Computed values

Formula  System  Theory  Remark  Result
amorphous Ga2O3  Ga atom (bonded to 4 O; to 5 O without the defect; 2.51 Å from the defect) at an O vacancy (charge 0; the missing O was bonded to 3 Ga; nearest metals Ga at 1.4 Å, Ga at 1.7 Å, Ga at 2.5 Å, Ga at 3.3 Å and Ga at 3.4 Å)  HSE06 on r²SCAN geometries  such values missed their lab check; a learned potential made the glass  NQCC C_Q for Ga-71 15.0 MHz
In-Ga-O in the amorphous phase (In:Ga at. ratio 1:5)  Ga atom (bonded to 4 O; 2.98 Å from the defect) at interstitial H (charge -1; as a hydroxyl; nearest metals Ga at 2.4 Å, Ga at 2.5 Å, In at 2.6 Å, Ga at 3.0 Å and Ga at 3.1 Å)  HSE06 on r²SCAN geometries  such values missed their lab check; a learned potential made the glass; metals trap two of the electrons, and in HSE06 such forms are almost never as stable as charge +1  NQCC C_Q for Ga-71 -13.2 MHz
Ga-Zn-O in the amorphous phase (Ga:Zn at. ratio 1:1)  Ga atom (bonded to 4 O; to 5 O without the defect; 2.12 Å from the defect) at an O vacancy (charge +2; the missing O was bonded to 1 Ga and 3 Zn; nearest metals Ga at 2.1 Å, Zn at 2.2 Å, Zn at 2.3 Å, Zn at 2.4 Å and Zn at 3.7 Å)  HSE06 on r²SCAN geometries  such values missed their lab check; a learned potential made the glass  NQCC C_Q for Ga-71 31.6 MHz
Ga-Zn-O in the amorphous phase (Ga:Zn at. ratio 2:1)  Ga atom (bonded to 4 O; 3.92 Å from the defect) at an O vacancy with one H 2.0 Å away (charge -1; as H on metal; the missing O was bonded to 2 Ga and 2 Zn; the metals nearest to the vacant site are Ga at 1.5 Å, Zn at 1.6 Å, Ga at 2.0 Å, Zn at 2.7 Å and Zn at 2.8 Å)  DFT (r2SCAN)  such values missed their lab check; a learned potential made the glass; metals trap two of the electrons  NQCC C_Q for Ga-71 -19.5 MHz; quadrupolar asymmetry 0.62
amorphous Ga-Zn oxide (Ga:Zn = 1:2)  Ga atom (with a share of the trapped electrons; neighbours O at 1.94, 1.94 and 2.02 Å; nearest metal Zn at 2.43 Å; 1.6 Å from the defect) at an O vacancy holding one H (charge -1; as H on metal; the missing O was bonded to 1 Ga and 2 Zn; nearest metals Zn at 1.5 Å, Ga at 1.6 Å, Zn at 1.9 Å, Ga at 3.2 Å and Zn at 3.2 Å)  DFT (r2SCAN)  such values missed their lab check; a learned potential made the glass; metals trap two of the electrons, and in HSE06 such forms are almost never as stable as charge +1  NQCC C_Q for Ga-71 -28.3 MHz; quadrupolar asymmetry 0.79
In-Ga-O in the amorphous phase (In:Ga at. ratio 3:1)  Ga atom (bonded to 5 O at 1.86 to 2.04 Å), undefected host, quenched structure no. 5  r²SCAN with semicore states  such values missed their lab check; a learned potential made the glass  NQCC C_Q for Ga-71 7.9 MHz
In-Ga-O in the amorphous phase (In:Ga at. ratio 1:2)  Ga atom (bonded to 5 O at 1.84 to 2.17 Å), undefected host, quenched structure no. 6  r²SCAN with semicore states  such values missed their lab check; a learned potential made the glass  NQCC C_Q for Ga-71 -14.0 MHz
Ga-Zn-O in the amorphous phase (Ga:Zn at. ratio 5:1)  Ga atom (bonded to 4 O; 3.76 Å from the defect) at interstitial H (charge -1; as a hydroxyl; nearest metals Ga at 2.4 Å, Ga at 2.5 Å, Ga at 2.6 Å, Ga at 2.6 Å and Ga at 2.9 Å)  LAK on r²SCAN geometries  such values missed their lab check; a learned potential made the glass; metals trap two of the electrons; includes a lasting rearrangement of the glass  NQCC C_Q for Ga-71 16.1 MHz
a-InGaZnO (In:Ga:Zn = 1:2:1)  Ga atom (bonded to 4 O; 3.68 Å from the defect) at an O vacancy (charge +2; the missing O was bonded to 1 In, 1 Ga and 1 Zn; nearest metals In at 2.1 Å, Zn at 2.3 Å, Ga at 2.6 Å, Ga at 3.7 Å and Ga at 3.9 Å)  LAK on r²SCAN geometries  such values missed their lab check; a learned potential made the glass  NQCC C_Q for Ga-71 16.1 MHz
amorphous In-Ga-Zn oxide (In:Ga:Zn = 1:4:1)  Ga atom (bonded to 5 O; 3.52 Å from the defect) at interstitial H (charge +1; as a hydroxyl; nearest metals Ga at 2.2 Å, Zn at 2.4 Å, Ga at 2.7 Å, In at 2.8 Å and In at 2.9 Å)  HSE06 on r²SCAN geometries  such values missed their lab check; a learned potential made the glass  NQCC C_Q for Ga-71 -11.8 MHz
a-InGaZnO (In:Ga:Zn = 2:1:3)  Ga atom (bonded to 4 O; 3.03 Å from the defect) at an O vacancy (charge 0; the missing O was bonded to 2 In and 1 Zn; nearest metals Zn at 1.3 Å, In at 2.1 Å, In at 2.2 Å, Ga at 2.9 Å and Ga at 3.0 Å)  HSE06 on r²SCAN geometries  such values missed their lab check; a learned potential made the glass; the sign means little, as η is near 1  NQCC C_Q for Ga-71 9.9 MHz
In-Ga-O in the amorphous phase (In:Ga at. ratio 2:1)  Ga atom (bonded to 4 O; 3.98 Å from the defect) at an O vacancy (charge +2; the missing O was bonded to 4 In; nearest metals In at 2.3 Å, In at 2.3 Å, In at 2.5 Å, In at 2.7 Å and Ga at 3.8 Å)  HSE06 on r²SCAN geometries  such values missed their lab check; a learned potential made the glass  NQCC C_Q for Ga-71 -16.0 MHz
a-InGaZnO (In:Ga:Zn = 10:1:1)  Ga atom (bonded to 4 O; 2.86 Å from the defect) at interstitial H (charge -1; as a hydroxyl; nearest metals In at 2.5 Å, In at 2.7 Å, In at 2.8 Å, Ga at 2.8 Å and Ga at 2.9 Å)  DFT (r2SCAN)  such values missed their lab check; a learned potential made the glass; it may ionize in a larger cell; metals trap two of the electrons, and in HSE06 such forms are almost never as stable as charge +1  NQCC C_Q for Ga-71 16.2 MHz; quadrupolar asymmetry 0.51
amorphous In-Ga-Zn oxide (In:Ga:Zn = 3:2:1)  Ga atom (bonded to 6 O; 3.65 Å from the defect) at an O vacancy holding one H (charge +1; as H on metal; the missing O was bonded to 1 In, 2 Ga and 1 Zn; nearest metals Ga at 1.9 Å, In at 2.4 Å, Zn at 2.5 Å, Ga at 2.6 Å and Ga at 3.5 Å)  HSE06 on r²SCAN geometries  such values missed their lab check; a learned potential made the glass  NQCC C_Q for Ga-71 15.6 MHz
amorphous In-Ga-Zn oxide (In:Ga:Zn = 2:1:2)  Ga atom (bonded to 4 O; 3.96 Å from the defect) at interstitial H (charge -1; as a hydroxyl; nearest metals Zn at 2.6 Å, Zn at 2.7 Å, In at 2.7 Å, Ga at 3.0 Å and Zn at 3.2 Å)  DFT (r2SCAN)  such values missed their lab check; a learned potential made the glass; it may ionize in a larger cell; metals trap two of the electrons, and in HSE06 such forms are almost never as stable as charge +1; includes a lasting rearrangement of the glass  NQCC C_Q for Ga-71 28.4 MHz; quadrupolar asymmetry 0.16
amorphous In-Ga-Zn oxide (In:Ga:Zn = 3:1:2)  Ga atom (bonded to 5 O; 3.64 Å from the defect) at an O vacancy holding two H (charge 0; as two H on metals; the missing O was bonded to 1 In and 2 Zn; nearest metals Zn at 2.0 Å, In at 2.0 Å, Zn at 2.3 Å, In at 3.2 Å and Ga at 3.5 Å)  HSE06 on r²SCAN geometries  such values missed their lab check; a learned potential made the glass  NQCC C_Q for Ga-71 5.6 MHz